First-principles data

Compound, Symmetry, Case, Theory, Remark, Result
RuIr4Si5, Cmmm, -, LDA (VWN), -, theoretical band gap 0.00 eV
NiMo5Ir2, P-4m2, -, r2SCAN meta-GGA, -, density of states within about 0.2 eV of the Fermi level 0.978 states/eV per atom
Cd4Zn4Se7Te, Pmm2, -, N12-SX, -, theoretical smallest direct gap 1.634 eV
Ga2SbP2As, Pmm2, -, DFT (PBEsol), -, formation energy 0.02 eV per atom
Ti4NbMoNi2, P4/mmm, -, DFT (PBEsol), -, volume 14.5 Å³ per atom
Ti3GaC, Pm-3m, -, r2SCAN meta-GGA, -, bulk modulus 164 GPa
Li6TaBiO8, Fmm2, -, r2SCAN meta-GGA, -, volume 9.8 Å³ per atom
CrWNi10, Cm, -, r2SCAN meta-GGA, -, theoretical band gap 0.00 eV
YIn3C3, P6_3/mmc, -, GW (G0W0@r²SCAN), -, theoretical band gap 0.95 eV
TlInCdGeS4, I222, -, DFT (PBEsol), -, volume 23.6 Å³ per atom
half-Heusler TiPtGe, -, +3.6% shear strain between [001] and [110], HSE06 hybrid DFT, -, theoretical smallest direct gap 2.472 eV; hole mass (harmonic mean over directions) 0.590 m_e; energy relative to the unstrained cell 6.647 meV/atom; shear stress 3.398 GPa
AlB4N5, I-4, +3% uniaxial strain along [001], HSE06 hybrid DFT, -, lattice constant a 5.881 Å; lattice constant c 3.892 Å; density 3.460 g/cm³; mean distance to the nearest neighbour 1.596 Å; shortest distance from N to its first shell of neighbours 1.563 Å; longest distance from N to its first shell of neighbours 1.625 Å
CdMg4S2Se3, I-4m2, -, r2SCAN meta-GGA, -, elastic constant C33 65.19 GPa; elastic constant C44 26.84 GPa; Poisson's ratio (Hill average) 0.349; longitudinal speed of sound in a polycrystal 4.843 km/s; transverse speed of sound in a polycrystal 2.331 km/s; elastic Debye temperature 266.2 K
Fe2IrRh3Pt3, Cm, +0.5% biaxial strain in the (010) plane, DFT (PBEsol), not the ground state, "density of states within about 0.2 eV of the Fermi level 1.233 states/eV per atom; spin polarisation near the Fermi level 5.23 %; largest spin moment on one atom 2.905 μB; energy relative to the unstrained cell 0.797 meV/atom; mean in-plane stress, positive in tension 1.705 GPa"
Ti5Fe3, Cmmm, -, MACE-MPA-0 (machine-learned potential), -, volume 13.8 Å³ per atom
MgZn2HgTe4, I-4, -, TM, doubtful: it includes the strain energy of another functional's geometry, formation energy -0.39 eV per atom
Li2Al2SiS6, Cc, -, DFT-LDA, doubtful: it includes the strain energy of another functional's geometry, formation energy -1.19 eV per atom
Pb5Ge4Si7, Pm, on the lattice of Sn5Ge4Si7, N12, -, density of states within about 0.4 eV of the Fermi level 0.286 states/eV per atom
C2HgN2, I-42d, -, DFT-LDA, -, theoretical smallest direct gap 4.835 eV
LaZrAgN, Cmcm, -1% biaxial strain in the (100) plane, r2SCAN meta-GGA, -, lattice constant a 3.543 Å; lattice constant b 19.45 Å; lattice constant c 4.506 Å; density 7.528 g/cm³; mean distance to the nearest neighbour 2.500 Å; shortest distance from Zr to its first shell of neighbours 2.259 Å
Mo2W2PdPt7, Pmm2, -1.5% biaxial strain in the (001) plane, PET-OMat-S (machine-learned potential), -, volume 15.1 Å³ per atom
RbTiPO5, Pna2_1, -, r2SCAN meta-GGA, doubtful, hole mass (harmonic mean over directions) 2.193 m_e
Lu2Br5, P2_1/m, "+3% uniaxial strain along [010], other dimensions held", HSE06+D3(BJ), -, "energy relative to the unstrained cell 5.565 meV/atom; uniaxial stress, positive in tension 2.114 GPa"
Zn4SSe2Te, I-42m, -, HSE06 hybrid DFT, -, mean electron effective mass 0.14 electron masses
VPtSe3Te, C2/m, -, r²SCAN+rVV10, -, formation energy -0.52 eV per atom
Fe2Se3, R-3, -, MACE-MPA-0 (machine-learned potential), -, shear modulus (Hill average) 29.58 GPa; Young's modulus (Hill average) 69.49 GPa; elastic constant C11 83.06 GPa; elastic constant C12 14.74 GPa; elastic constant C13 21.22 GPa; elastic constant C33 47.54 GPa
TiV2Cr, Immm, -, r2SCAN meta-GGA, -, volume 13.6 Å³ per atom
chalcopyrite CuBSe2, -, -, MVS, -, median energy of the optical transitions 5.823 eV
SrTa2O6, P-31m, "+2.4% biaxial strain in the (10-10) plane, other dimensions held", MS0, doubtful, hole mass (harmonic mean over directions) 4.925 m_e
BaSrSb2O6, Cm, -, MS1, -, volume 15.0 Å³ per atom
VRuCoGa, P4mm, -, HSE06 hybrid DFT, -, transverse speed of sound in a polycrystal 3.292 km/s; elastic Debye temperature 464.9 K
AgCuSe2, P2_1/c, -, MACE-MPA-0 (machine-learned potential), -, bulk modulus 35 GPa